Calculated properties

At the PBEsol level, orthorhombic Y2Fe2In (space group Cmmm, #65) (+1.6% biaxial strain in the (010) plane) shows a N(E) within ~0.2 eV of EF of 0.929 states/eV per atom, an elastic strain energy of 4.595 meV atom⁻¹ and an average of the two in-plane principal stresses (tension taken as positive) of 2.300 GPa.

According to r2SCAN, orthorhombic Fe5In2Si (space group Fmmm, #69) (on the lattice of Fe5Al2Si) has a net magnetization of 0.61 μ_B/atom.